Computed values

RPBE//rev-vdW-DF2 gives CH3CN adsorbed on Mo(110) (remark: the same calculation in rev-vdW-DF2 missed its lab check on binding energies) a harmonic Gibbs free energy of adsorption at 10 Pa and 200 °C of -0.97 eV, a harmonic Gibbs free energy of adsorption at 10 Pa and 300 °C of -0.70 eV and a harmonic Gibbs free energy of adsorption at 10 Pa and 400 °C of -0.44 eV.

HISS + transition-state theory with a kT/h prefactor predicts that an O vacancy near the interface of SiO2 on Si(001) (model 2) (1.4 Å into the Si from interface 1, total charge 0, reaction: Si-Si + H2 → Si-H + H-Si) (remark: one path at one site in one model; may include a change elsewhere in the stack; the reactants have a lower arrangement; not checked against measurements) has a log10 of the ZPE-corrected forward rate constant in s⁻¹ at 125 °C of -16.4 and a log10 of the ZPE-corrected forward rate constant in s⁻¹ at 400 °C of -4.2.

rev-vdW-DF2//r2SCAN+rVV10 predicts that the etch reaction InF3(s) + CO(g) → InF3(CO)(g) of crystalline InF₃ (R-3c) (remark: only r2SCAN+rVV10 has a lab check's verdict) has a ΔE_overall per atom removed of 2.48 eV.

LDA gives a 4-layer stack of BN in Ab Bc Ca Ac stacking (site order: bottom to top, uppercase = anion) (remark: not checked against measurements) an avg. ESP at layer 2 atoms minus avg. ESP at layer 1 atoms (bottom-up numbering) of 163.4 mV, an avg. ESP at layer 3 atoms minus avg. ESP at layer 2 atoms (bottom-up numbering) of 145.3 mV and an avg. ESP at layer 4 atoms minus avg. ESP at layer 3 atoms (bottom-up numbering) of -12.7 mV.